{"compound": "CaRh₄P₃", "space_group": "P4/mmm", "method": "r²SCAN", "magnetic moment [μB per atom]": 0.00}
{"compound": "NaCuPt₂O₆", "space_group": "Cmmm", "method": "r²SCAN", "magnetic moment [μB per atom]": 0.00}
{"compound": "Ta₃Ni", "space_group": "Pm3̄n", "method": "PBE", "magnetic moment [μB per atom]": 0.00}
{"compound": "Lu3TlN", "space_group": "Pm-3m", "method": "r²SCAN", "magnetic moment [μB per atom]": 0.00}
{"compound": "Ca₂Zn₃Ga", "space_group": "P6₃/mmc", "method": "LDA", "magnetic moment [μB per atom]": 0.00}
{"compound": "TlZnCl₄", "space_group": "P1", "method": "rev-vdW-DF2", "magnetic moment [μB per atom]": 0.00}
{"compound": "Na₈Pd₉Pb₃", "space_group": "R3̄m", "method": "r²SCAN", "magnetic moment [μB per atom]": 0.00}
{"compound": "Ni₃O₃(OH)", "space_group": "Imma", "method": "r2SCAN+U", "magnetic moment [μB per atom]": 0.00}
{"compound": "La2TeCl2", "space_group": "R-3m", "method": "r2SCAN+rVV10", "magnetic moment [μB per atom]": 0.00}
{"compound": "FrTi2F6", "space_group": "C2/c", "method": "r2SCAN+U", "magnetic moment [μB per atom]": 0.33}
{"compound": "MgCoNi", "space_group": "Imma", "method": "r²SCAN", "magnetic moment [μB per atom]": 0.69}
{"compound": "BaSr₂Bi₂", "space_group": "P3̄m1", "method": "r²SCAN", "magnetic moment [μB per atom]": 0.00}